Simulation summary

- TbPd2Cu3 (P6/mmm), (30-31) surface plane: r²SCAN surface energy γ 1.60 J/m²
- ZrMn4Si2 (P42/mnm), (001) surface: r²SCAN surface energy γ 2.08 J/m²
- Hg(CN)2 (I-42d), (103) surface plane: r2SCAN+rVV10 surface energy γ 0.20 J/m²
- Cu2MgGeTe4 (I-4), (112) surface plane: r²SCAN (remark: may be polar) surface energy γ 0.40 J/m²
- Ge2Te3 (P-3m1), (0001) surface plane: r2SCAN+rVV10 surface energy γ 0.19 J/m²
- Ti4CuN2 (Cmcm), (023) surface plane: r²SCAN surface energy γ 2.22 J/m²
- CaSc2Te4 (C2/m), (101) surface plane: r2SCAN+rVV10 surface energy γ 0.48 J/m²
- La3AsO (Pm-3m), (111) surface plane: r2SCAN+rVV10 surface energy γ 0.89 J/m²
- ScAg3 (Pmmn), (100) surface plane: r²SCAN surface energy γ 1.18 J/m²
- SrCu3Ru4O12 (Im-3), (310) surface plane: r²SCAN surface energy γ 1.50 J/m²
- Ag2CdGeO4 (I-4), (301) surface plane: r²SCAN surface energy γ 0.66 J/m²
- SrCu2S2 (I41/amd), (001) surface plane: r²SCAN surface energy γ 0.47 J/m²
- NaBa2O (Cmme), (021) surface: r2SCAN+rVV10 surface energy γ 0.30 J/m²
- CuIn2Se4 (I-4), (103) surface plane: r2SCAN+rVV10 (remark: perhaps lowered by a distortion) surface energy γ 0.54 J/m²
- Hf2SnN MAX phase (P63/mmc), (20-23) surface plane: r²SCAN surface energy γ 1.38 J/m²
- Sc4NbN5 (I4/m), (001) surface plane: r²SCAN surface energy γ 1.39 J/m²
- CaZn2 (Imma), (031) surface plane: r²SCAN surface energy γ 0.93 J/m²
- Rb2HgAsBr6 (Fm-3m), (210) surface plane: r2SCAN+rVV10 (remark: perhaps lowered by a distortion) surface energy γ 0.14 J/m²
- BiPtSe (P213), (210) surface plane: r2SCAN+rVV10 surface energy γ 0.76 J/m²
- Hf2NbAl (Cmcm), (041) surface plane: r²SCAN surface energy γ 2.13 J/m²
- barium zirconate (BaZrO3) (Imma), (100) surface plane: r2SCAN+rVV10 surface energy γ 1.53 J/m²
- MgTi3N4 (Cmmm), (201) surface plane: r²SCAN surface energy γ 1.40 J/m²
- palladium disulfide (PdS2) (C2/c), (10-1) surface plane: r²SCAN surface energy γ 0.61 J/m²
- BiCuP2Se6 (P-31c), (10-13) surface: r2SCAN+rVV10 (remark: perhaps lowered by a distortion) surface energy γ 0.31 J/m²
- BaCu3Se3 (Pm-3n), (110) surface: r²SCAN surface energy γ 0.44 J/m²
- Ho2Sc3Se6 (C2/m), (131) surface plane: r2SCAN+rVV10 surface energy γ 0.69 J/m²
- La2Pd2O5 (P42/m), (121) surface plane: r²SCAN surface energy γ 1.19 J/m²
- K2Zn5As4 (Cmcm), (100) surface: r2SCAN+rVV10 surface energy γ 0.54 J/m²
- LaAgMg2F8 (I4/mmm), (211) surface: r²SCAN (remark: perhaps lowered by a distortion) surface energy γ 0.19 J/m²
- Li2CeN2 (P-3m1), (0001) surface plane: r²SCAN surface energy γ 0.71 J/m²
- distrontium cerate (Sr2CeO4) (Pbam), (101) surface plane: r2SCAN+rVV10 surface energy γ 1.11 J/m²
- TiFe14Al (Cmmm), (010) surface plane: r²SCAN surface energy γ 2.41 J/m²